First-principles data

We ran PBEsol on Si: the Si(001) surface with 2 N, 1 O and 1 H added, and 1 Si removed, structure b33868 and found that its E − E_start is 0.80 eV.